Calculated properties

10H-SiC (#156) was studied in r²SCAN, where its lattice thermal conductivity κ$_a$ at room temperature from r2SCAN BTE calculations equals 386.12 W/(m·K), its κ$_L$ along b at room temperature (r2SCAN, phonon BTE) equals 386.12 W/(m·K), its κ$_L$ along c at room temperature (r2SCAN-BTE) equals 264.13 W/(m·K), its r2SCAN BTE mean free path Λ$_{50}$ at 50% thermal conductivity accumulation at room temperature equals 623.4 nm, its isotopically pure average lattice thermal conductivity at room temperature (r2SCAN, BTE) equals 388.84 W/(m·K) and its fractional four-phonon contribution to the inverse lifetime of heat-carrying phonons at room temperature from Boltzmann transport theory at the r2SCAN level equals 1.1 %. In the lab, SiC (6H, P63mc) shows a thermal conductivity of 273 W/(m K) (single crystal, along c, 300 K, semi-insulating). In the lab, SiC (hexagonal α, P63mc) shows a thermal conductivity of 490 W/(m K) (single crystal, in the basal plane, 298 K). Within r2SCAN with independent particles and HSE06's gap, Sb$_2$AsS$_2$ (#12) is found to have a polarization anisotropy of the absorption onset of 0.76 eV, a high-frequency dielectric constant ε$_∞$ in the independent-particle approximation of 17.28, a theoretical maximum solar cell efficiency for a film 500 nm thick of 7.1 % and an α at λ = 589 nm of 20.32 per μm.